First-principles data

At the LAK on r2SCAN geometries level, an O atom (bonded to 4 In at 2.07 to 2.24 Å) in amorphous oxide with a metal composition of In:Ga:Zn = 10:1:1 (melt-quench model no. 7, without defects) (remark: such values missed their lab check; a learned potential made the glass) shows a C_Q(¹⁷O) of 2.11 MHz.